Neutral interstitial sulfur (S_i) in MoS5Te3W3 [Pm] (24-site supercell, all Δμ = 0 relative to the elemental phases) was studied in r2SCAN+rVV10, where its formation energy equals 1.1 eV. Within DFT-PBEsol, a neutral hafnium vacancy defect (VHf) (site 3 of 3) in Hf5N5Zr [C2/m] (33-site supercell, all Δμ = 0 relative to the elemental phases) is found to have a formation energy of 3.2 eV. Within SevenNet-l3i5 (machine-learned potential), a neutral Ba vacancy in BaO8Cl2 [Fddd] (44-atom cell, from the pure elements) is found to have a formation energy of 10.0 eV. Within MACE-MPA-0 (machine-learned potential), a neutral gold vacancy defect (VAu) (site 2 of 3) in Au5Cu2Mn [Pbam] (32-site supercell, all Δμ = 0 relative to the elemental phases) is found to have a formation energy of 0.7 eV. A neutral Al-on-B antisite (next to 1 P) in Al3B2P3As2 [R3m] (70-atom cell, from the pure elements) was studied in MACE-MPA-0 (machine-learned potential), where its formation energy equals -1.2 eV. Within DFT-HSE06, a neutral gallium vacancy defect (VGa) in Ga6LaY2 [P-31m] (27-site supercell, all Δμ = 0 relative to the elemental phases) (remark: doubtful: it includes the strain energy of another functional's geometry) is found to have a formation energy of 2.1 eV. Within DFT-HSE06, a neutral Pd-on-Al antisite (11-fold site) in PdAl6Ge2 [P31m] (27-atom cell, from the pure elements) (remark: doubtful: it includes the strain energy of another functional's geometry) is found to have a formation energy of -1.5 eV. Within r2SCAN+rVV10, a neutral niobium vacancy defect (VNb) (4-fold site) in Ge2Nb3 [P4/mbm] (30-atom supercell, Ge-rich conditions) (remark: doubtful: it includes the strain energy of another functional's geometry) is found to have a formation energy of 1.1 eV. Within N12, a neutral Ta vacancy (site 2 of 3) in VTa3NbC5 [R3m] (40-atom cell, from the pure elements) (remark: doubtful: it includes the strain energy of another functional's geometry) is found to have a formation energy of 5.4 eV. A neutral bismuth vacancy defect (VBi) (site 1 of 3) in Bi4MgO8 [P-1] (26-site supercell, all Δμ = 0 relative to the elemental phases) was studied in DFT-PBEsol, where its formation energy equals 5.7 eV. A neutral aluminum vacancy defect (VAl) in Al2MnPdPt2Ti2 [P-4m2] (32-site supercell, all Δμ = 0 relative to the elemental phases) was studied in DFT-HSE06 (remark: doubtful: it includes the strain energy of another functional's geometry), where its formation energy equals 2.9 eV. Within MACE-MPA-0 (machine-learned potential), a neutral yttrium vacancy defect (VY) in BiF2O2Y [P-4m2] (24-site supercell, all Δμ = 0 relative to the elemental phases) (remark: doubtful) is found to have a formation energy of 9.9 eV. A neutral ruthenium vacancy defect (VRu) (next to 8 Al, 2 Co and 4 Ru) in Al4Co2NbRu3 [P4mm] (40-site supercell, all Δμ = 0 relative to the elemental phases) was studied in PET-OMat-S (machine-learned potential), where its formation energy equals 1.5 eV. Within OFR2, neutral interstitial nitrogen (N_i) in Mo5N4Ti2V [Pmm2] (24-site supercell, all Δμ = 0 relative to the elemental phases) (remark: doubtful: it includes the strain energy of another functional's geometry) is found to have a formation energy of -3.1 eV. Within vdW-DF-cx, a neutral O interstitial in Al3BN2P2 [P3m1] (32-atom cell, from the pure elements) (remark: doubtful: it includes the strain energy of another functional's geometry) is found to have a formation energy of -2.5 eV. Within DFT-r2SCAN, a neutral Co-on-Al antisite in FeCo2Al4 [I4/mmm] (28-atom cell, from the pure elements) (remark: doubtful: it includes the strain energy of another functional's geometry) is found to have a formation energy of 1.6 eV.